Simulation summary

HSE06 ΔSCF on r²SCAN+rVV10 geometries predicts that a surface Mg atom (bonded to 5 O, and to F of the adsorbate; 0.1 Å above the adsorbate-free surface's top heavy atom) beside reacted NF3 (split into FN (on Mg and O) and 2 × F (on Mg)) on bare MgO(100) (coverage 0.71 per nm²) (remark: its lab check passed, but had no case like this; other products may be lower) has a ΔEB(Mg 2p3/2) relative to the substrate line of 1.08 eV.